Calculated properties

| Compound | Space group | Functional | Remark | Maximum zone-center phonon frequency (no LO-TO splitting) [cm⁻¹] |
|---|---|---|---|---|
| VPdSi | #62 | DFT-PBEsol | without LO-TO splitting | 430 |